{"compound": "V3NiAl", "space_group": "P2_1/m, No. 11", "method": "DFT (r2SCAN)", "mean Bader charge (V) [e]": 0.27, "mean Bader charge (Ni) [e]": -1.54, "mean Bader charge (Al) [e]": 0.73}
{"compound": "Zr2Se2S", "space_group": "Immm", "method": "DFT (r2SCAN)", "mean Bader charge (Zr) [e]": 1.87, "mean Bader charge (Se) [e]": -1.19, "mean Bader charge (S) [e]": -1.36}
{"compound": "ScZnGa6", "space_group": "Cmmm, No. 65", "method": "DFT (r2SCAN)", "mean Bader basin volume (Sc) [Å³]": 11.6, "mean Bader basin volume (Zn) [Å³]": 16.2, "mean Bader basin volume (Ga) [Å³]": 18.7}
{"compound": "CaAu5Zn", "space_group": "I-4m2, No. 119", "method": "DFT (r2SCAN)", "mean interband ε2 from 800 to 2500 nm": 41}
{"compound": "Cs2CdSnSe4", "space_group": "I-42m, No. 121", "method": "r2SCAN+rVV10", "mean Bader basin volume (Cs) [Å³]": 33.9, "mean Bader basin volume (Cd) [Å³]": 22.4, "mean Bader basin volume (Sn) [Å³]": 21.2, "mean Bader basin volume (Se) [Å³]": 37.7}
{"compound": "SrIr2As2", "space_group": "I4/mmm, No. 139", "method": "DFT (r2SCAN)", "mean interband ε2 from 800 to 2500 nm": 11}
{"compound": "Ta6Mo5Pd", "space_group": "Immm, No. 71", "method": "DFT (r2SCAN)", "width of hyperbolic range [eV]": 0.00, "mean interband ε2 from 800 to 2500 nm": 58}
{"compound": "Li4HoTm3S8", "space_group": "R-3m, No. 166", "method": "DFT (r2SCAN)", "electron mass (in the ab plane) [m_e]": 0.46, "electron mass (along c) [m_e]": 0.59}
{"compound": "C18H10F2N2O4", "space_group": "P-1", "method": "hybrid DFT (HSE06)", "theoretical band gap [eV]": 2.15}
{"compound": "Nb12Al3Sb", "space_group": "Pmmm, No. 47", "method": "DFT (r2SCAN)", "interband ε2 (0.5 eV)": 108, "interband ε2 (0.75 eV)": 64, "interband ε2 (1 eV)": 38, "interband ε2 (1.25 eV)": 38, "interband ε2 (1.5 eV)": 30, "interband ε2 (2 eV)": 27}
{"compound": "NbWMoCr", "space_group": "F-43m", "method": "DFT (r2SCAN)", "interband ε2 (0.5 eV)": 58, "interband ε2 (0.75 eV)": 38, "interband ε2 (1 eV)": 39, "interband ε2 (1.25 eV)": 42, "interband ε2 (1.5 eV)": 30, "interband ε2 (2 eV)": 25}
{"compound": "La2Mg3Pd2Al", "space_group": "Cm", "method": "DFT (r2SCAN)", "mean Bader basin volume (La) [Å³]": 25.8, "mean Bader basin volume (Mg) [Å³]": 11.5, "mean Bader basin volume (Pd) [Å³]": 37.7, "mean Bader basin volume (Al) [Å³]": 22.0}
{"compound": "Rb4U3O10", "space_group": "Cmmm", "method": "r2SCAN+U shifted to the HSE06 gap", "refractive index at 589 nm (along a)": 2.01, "refractive index at 589 nm (along b)": 2.02, "refractive index at 589 nm (along c)": 2.01}
{"compound": "La2W3Si4", "space_group": "P2_1/c, No. 14", "method": "DFT (r2SCAN)", "absorption of a small sphere in water (400 to 700 nm) [μm²/μm³]": 12, "absorption of a small sphere in water (700 to 1350 nm) [μm²/μm³]": 5.1}
{"compound": "Nb4Mo11B20", "space_group": "Immm, No. 71", "method": "DFT (r2SCAN)", "permittivity at 633 nm (ε1)": -15, "permittivity at 633 nm (ε2)": 22}
{"compound": "Ba2RhPd3Sb4", "space_group": "P-4m2, No. 115", "method": "DFT (r2SCAN)", "states at Fermi level with spin-orbit coupling [per eV per atom]": 0.56}